Simulation summary

Task: estimate the r2SCAN+rVV10 result for Tl2CeNp2S6 (C2/m).
Answer: hole effective density of states (Nv) at 300 K 3.9e+20 per cm³, spacing between the uppermost valence band and the next one of like spin 0.00 eV and depth of the opposite-spin valence-band top below the VBM 1.05 eV

Task: estimate the DFT-r2SCAN result for TiCrRuAl (F-43m, cubic).
Answer: hole effective density of states (Nv) at 300 K 9.8e+18 per cm³, spacing between the uppermost valence band and the next one of like spin 0.00 eV and depth of the opposite-spin valence-band top below the VBM 0.64 eV

Q: What does r2SCAN+U+rVV10 give for K2VBr6 (C2/m, monoclinic)?
A: The hole effective density of states (Nv) at 300 K is 1.2e+20 per cm³, the spacing between the uppermost valence band and the next one of like spin is 0.00 eV and the depth of the opposite-spin valence-band top below the VBM is 0.04 eV.

Task: estimate the r2SCAN+U result for Fe7Ti5O18 (P1, triclinic).
Answer: hole effective density of states (Nv) at 300 K 3.5e+20 per cm³, spacing between the uppermost valence band and the next one of like spin 0.00 eV and depth of the opposite-spin valence-band top below the VBM 1.09 eV